Calculations on SiSe2 (I-42d) (at 1.5 GPa) with r2SCAN meta-GGA yield a lattice parameter along the a axis of 5.714 Å, a unit-cell parameter c of 9.185 Å, a volumetric mass density of 4.121 g/cc, a mean nearest-neighbor separation of 2.280 Å, a minimum distance from Se to its nearest neighbors of 2.280 Å and a first-shell Se bond distance (max.) of 2.280 Å. In experiments on SiSe2 (phase not stated) at ambient pressure, the density is 3.665 g/cm³. Calculations on Mg2ZnO3 (P-6m2) with r2SCAN meta-GGA yield a lattice parameter along the a axis of 3.475 Å, a unit-cell parameter c of 12.71 Å, a volumetric mass density of 4.046 g/cc, a mean nearest-neighbor separation of 2.007 Å, a minimum distance from Mg to its nearest neighbors of 2.007 Å and a first-shell Mg bond distance (max.) of 2.130 Å.